Calculated properties

- LaAlO3(110) (Pm-3m)/NbFeSb(110) (F-43m) junction: r2SCAN+rVV10 separation work 1.24 J m-2, shortest nearest-neighbour distance across the interface 1.99 Å, interface dipole -0.0794 eV
- NaH(100) (Fm-3m)/AlN(10-10) (P6_3mc): r2SCAN+rVV10 with HSE06 band edges hole barrier from NaH into AlN -1.10 eV, electron barrier from AlN into NaH -1.85 eV